Calculated properties

With PET-MAD-S 1.6+D3(BJ) (machine-learned potential), we obtain for Zn6SSe2Te3 [Amm2] an E_f of -0.7 eV/atom.